Er3CuGeS7 (P63)
functional: r2SCAN
highest polar longitudinal frequency: 433 cm-1

Sr5Se7 (P-1)
functional: r2SCAN and r2SCAN+rVV10
highest polar longitudinal frequency: 257 cm-1

In3P2O8 (I-43d)
functional: r2SCAN
highest polar longitudinal frequency: 1112 cm-1

V2TiO6 (Cm)
functional: r2SCAN+U and HSE06
highest polar longitudinal frequency: 934 cm-1

Cs2NaC6N9 (P63/m)
functional: r2SCAN
highest polar longitudinal frequency: 2314 cm-1

rubidium hydrogen selenate (RbHSeO4) (P1)
functional: r2SCAN
highest polar longitudinal frequency: 2841 cm-1

V3ZrO9 (Cc)
functional: r2SCAN+U and HSE06
highest polar longitudinal frequency: 1018 cm-1

SnLa2O2S3 (Pnma)
functional: r2SCAN
highest polar longitudinal frequency: 519 cm-1

Y3AlS6 (Cmc21)
functional: r2SCAN
highest polar longitudinal frequency: 484 cm-1

ThK5F9 (Cmc2_1)
functional: r2SCAN
highest polar longitudinal frequency: 465 cm-1

Sc3IrO6 (R-3)
functional: r2SCAN
highest polar longitudinal frequency: 698 cm-1

PZT 60/40 (Pb5Zr3Ti2O15) (Cm)
functional: r2SCAN
highest polar longitudinal frequency: 804 cm-1

calcium orthogermanate (Ca2GeO4) (Fddd)
functional: r2SCAN
highest polar longitudinal frequency: 794 cm-1

MnS2O6F2 (P-3)
functional: r2SCAN+U+rVV10 and HSE06
highest polar longitudinal frequency: 1343 cm-1

Ba9Y2Si6O24 (R-3)
functional: r2SCAN
highest polar longitudinal frequency: 1060 cm-1

La6Al2SiS14 (P3)
functional: r2SCAN
highest polar longitudinal frequency: 554 cm-1